Simulation summary

LaSc3O6 (R3)
functional: r²SCAN
mean atomic volume: 13 Å3/atom

monoclinic SiSH2 (No. 8)
functional: rVV10
remark: without LO-TO splitting
highest optical phonon frequency at Γ: 4263 1/cm

K4Pt2S2TeSe (Cm)
functional: r²SCAN
Debye temperature Θ_D from the average sound velocity: 197.9 K

monoclinic Fr2Na3I2Br3 (No. 12)
functional: HSE06
ΔE_f: -1.7 eV per atom

tetragonal Sc3Pd2Ni (No. 123)
functional: MACE-MPA-0 (machine-learned potential)
mean atomic volume: 17 Å3/atom

tetragonal SiGe (No. 95)
functional: GFN1-xTB (tight binding)
theoretical bandgap energy: 0.2 eV
observed: Si0.5Ge0.5 (alloy, amorphous): optical gap = 1.45 eV (film, hydrogenated a-Si,Ge:H, about 50 at.% Ge, glow discharge, Tauc plot)

rhombohedral Ti4Pt (No. 166)
functional: PBEsol
bulk modulus: 151 GPa

trigonal Ca2SnSe3 (No. 164)
functional: LDA
hole eff. mass (directional harmonic avg.): 0.333 m_0

tetragonal Fr4Na4Te3Se (No. 107)
functional: HSE06
mean atomic volume: 40 Å3/atom

orthorhombic InGa3P3As (No. 38), -0.5% uniaxial strain along [001]
functional: r²SCAN
remark: without LO-TO splitting
highest optical phonon frequency at Γ: 364 1/cm

orthorhombic PtPdAg4 (No. 47)
functional: LDA
mean atomic volume: 15 Å3/atom

trigonal Pt5S3Se5Te2 (No. 156), at 2 GPa
functional: rVV10
remark: without LO-TO splitting
highest optical phonon frequency at Γ: 287 1/cm

monoclinic In4BAs2PSb2 (No. 8), -2.4% biaxial strain in the (001) plane, other dimensions held
functional: HSE06
theoretical bandgap energy: 0.6 eV

monoclinic BeZnS2 (No. 8)
functional: HSE06+BSE
BSE refractive index at 589 nm: 2.511

monoclinic B2BrI5 (No. 6), at 6 GPa
functional: PET-OMat-S+D3(BJ) (machine-learned potential)
lowest zone-center optical phonon frequency (negative if imaginary): 30.09 1/cm

Ba3SrPb2S8 (C2)
functional: HSE06
bulk modulus: 29 GPa